Calculations on a cadmium atom occupying an indium lattice site (site 1 of 5) in In$_{5}$GaPSb$_{5}$ (space group No. 8) (on 1 of 15 sublattice sites) with PBEsol yield a substitution energy E$_{sub}$ of 0.4 eV.
Calculations on the (100) surface of TaWMo (space group Fmm2) (4.8 Å film) with r2SCAN yield a DOS within ~0.2 eV of E$_{F}$ of 1.262 states/eV per atom.
Calculations on the (0001) surface of TaCo3 (space group P63/mmc) (8.2 Å film) with HSE03 yield an E$_{vac}$ − E$_{F}$ of 4.7 eV.
Calculations on Ru3Ir2Co5 (space group P3m1) with PBEsol+DMFT yield a highest long-lived on-site d-electron moment in the paramagnetic (PM) phase of 0.875 μB and a maximum equal-time d-shell moment of 1.649 μB.
Calculations on a (110)-oriented film of GdPtSi (t ≈ 7 Å, outermost Pt atoms replaced with Pd) with r2SCAN yield a DOS within ~0.2 eV of E$_{F}$ of 0.554 states/eV per atom, a spin polarisation in the vicinity of the Fermi level of 14.32 % and a maximum spin magnetic moment on a single atom of 6.858 μB.
With r2SCAN+rVV10, we obtain for Ca$_{3}$IrAl$_{3}$Si$_{2}$(10$\bar{1}$0) surface (space group No. 189) (d$_{slab}$ = 11.8 Å) a specific surface energy of 1.2 J/m^2.
With HSE06, we obtain for Zr$_{4}$Zn$_{2}$In$_{5}$ (space group No. 10) a DOS within ~0.4 eV of E$_{F}$ of 0.302 states/eV per atom, a Voigt–Reuss–Hill shear modulus of 60.46 GPa, a VRH Young's modulus of 150.2 GPa, a Poisson's ratio (Hill) of 0.242, a polycrystalline longitudinal elastic wave velocity v$_{l}$ of 4.792 km s⁻¹ and a transverse elastic wave velocity in the polycrystal of 2.796 km s⁻¹.
With LDA+U, we obtain for lithium niobate-type magnesium titanate a theoretical widest DOS gap near the Fermi level E$_{F}$ of 3.712 eV and a theoretical ε(lowest unoccupied) − ε(highest occupied) of 3.712 eV. When MgTiO3 (R-3) is measured, the band gap is 3.7 eV (298 K).
With r2SCAN+D4, we obtain for the (11-20) surface of RbKAg2Te2 (space group P-3m1) (11.8 Å film) (remark: doubtful: it includes the strain energy of another functional's geometry) a specific surface energy of 0.4 J/m^2.
With MVS, we obtain for WMo$_{4}$Si$_{3}$(101) surface (space group No. 140) (d$_{slab}$ = 8.7 Å) an E$_{vac}$ − E$_{F}$ of 4.4 eV.
With HSE06, we obtain for 1T-silicon ditelluride a DOS within ~0.4 eV of E$_{F}$ of 0.303 states/eV per atom.
With r2SCAN, we obtain for face-centered cubic palladium(311) surface (d$_{slab}$ = 8.2 Å) a specific surface energy of 1.8 J/m^2. Experiment gives Pd (fcc, Fm-3m) a mean surface energy of 2.1 J/m².
With HISS, we obtain for the (100) surface of YZnNiGe2 (space group I-4m2) (6.0 Å film) (remark: doubtful) a DOS within ~0.2 eV of E$_{F}$ of 0.358 states/eV per atom.
With r2SCAN+rVV10, we obtain for a gold atom occupying a rhodium lattice site in TiRh$_{3}$ (space group No. 194) (on 1 of 18 sublattice sites) a substitution energy E$_{sub}$ of 0.4 eV.
Calculations on TiV$_{3}$N$_{2}$ (space group No. 74) with r2SCAN (remark: doubtful: the cell and its end members may not have kept one structure) yield a mixing enthalpy with respect to P42/mnm Ti$_{2}$N and P42/mnm V$_{2}$N of 9.536 meV atom⁻¹.
Calculations on ScAgZn$_{2}$ (space group No. 216) with r2SCAN yield a DOS within ~0.4 eV of E$_{F}$ of 0.392 states/eV per atom.
With r2SCAN, we obtain for HfTi$_{4}$N$_{5}$(010) surface (space group No. 71) (d$_{slab}$ = 6.4 Å) an E$_{vac}$ − E$_{F}$ of 2.6 eV.
Calculations on a sulfur atom occupying an arsenic lattice site in Pb$_{2}$AsI (space group No. 160) (on 1 of 7 sublattice sites) with PBEsol yield a substitution energy E$_{sub}$ of -0.6 eV.
With PBEsol, we obtain for a copper atom occupying an indium lattice site in rh-indium oxide (6.25% Cu-doped) a net μ$_{spin}$ per cell of 2 μB and a maximum spin magnetic moment on a single atom of 0.895 μB.
Calculations on MnFeAs (space group No. 216) with r2SCAN (remark: doubtful) yield a DOS within ~0.4 eV of E$_{F}$ of 0.731 states/eV per atom, a spin polarisation in the vicinity of the Fermi level of 88.66 % and a maximum spin magnetic moment on a single atom of 3.534 μB. Measurements on MnFeAs (P4/nmm) find an ordered moment of 3.6 μB (for Mn, neutron diffraction).
Calculations on neutral antisite arsenic on the phosphorus sublattice (site 1 of 6) in In$_{7}$GaP$_{6}$As$_{2}$ (space group No. 6) (32-atom simulation cell, with respect to the elemental phases) with r2SCAN yield a formation enthalpy of 0.1 eV.
With r2SCAN, we obtain for Ti$_{4}$BiN$_{2}$S (space group No. 187) a DOS within ~0.4 eV of E$_{F}$ of 0.499 states/eV per atom.
Calculations on MoWRu5Cu (space group Amm2) with PBEsol yield a volume per atom of 14 Å3/atom.
Calculations on a neutral oxygen interstitial in ScPdIn$_{5}$ (space group No. 123) (28-atom simulation cell, with respect to the elemental phases) with PBEsol yield a formation enthalpy of -2.1 eV.
With r2SCAN, we obtain for ScNi2Zn (space group P4/mmm) a volume per atom of 14 Å3/atom.
Calculations on SrSnF$_{6}$(001) surface (space group No. 225) (d$_{slab}$ = 17.5 Å) with LDA (remark: doubtful: it includes the strain energy of another functional's geometry) yield a specific surface energy of 0.3 J/m^2.
Calculations on a (110)-oriented film of MoIr (thickness ≈ 10 Å, indexed as {100} in the underlying cubic cell, Co substituted for the outermost Ir) with PBEsol yield a DOS within ~0.2 eV of E$_{F}$ of 1.070 states/eV per atom and a spin polarisation in the vicinity of the Fermi level of -17.79 %.
Calculations on a neutral oxygen vacancy (2-fold site) in VW$_{4}$O$_{12}$ (space group No. 139) (34-atom simulation cell, with respect to the elemental phases) with r2SCAN yield a formation enthalpy of 4.9 eV.
Calculations on a neutral gallium vacancy (site 2 of 2) in GaAlP$_{2}$ (space group No. 25) (calculated in a cell of 48 atoms) with PBEsol (remark: doubtful: the moment doesn't fit the electron count, so bands are partly filled on this k-mesh) yield a net μ$_{spin}$ per cell of 0.667 μB and a maximum spin magnetic moment on a single atom of 0.121 μB.
With PBEsol, we obtain for α-Cr$_{5}$Al$_{8}$ (space group No. 160) a unit cell dimension a of 12.75 Å and a unit-cell edge length c of 7.673 Å. As measured, Cr5Al8 (R3m) has a = 12.7, c = 7.9 Å (D8_10 (Cr5Al8 type)).
Calculations on a neutral germanium vacancy (site 1 of 2) in Ge$_{2}$Si$_{3}$C$_{3}$ (space group No. 6) (32-atom simulation cell, with respect to the elemental phases) with PBEsol yield a formation enthalpy of 0.0 eV.
With PET-OMat-S+D3(BJ) (machine-learned potential), we obtain for AlGa$_{3}$Se$_{4}$TeS (space group No. 6) a Voigt–Reuss–Hill shear modulus of 18.72 GPa, a VRH Young's modulus of 45.80 GPa, a highest phonon frequency at q = 0 for the cell used in the calculation of 457.3 1/cm, a mixing enthalpy with respect to Pmm2 Ga$_{4}$Se$_{4}$TeS and Pmm2 Al$_{4}$Se$_{4}$TeS of 0.913 meV atom⁻¹, a Poisson's ratio (Hill) of 0.223 and a polycrystalline longitudinal elastic wave velocity v$_{l}$ of 3.492 km s⁻¹.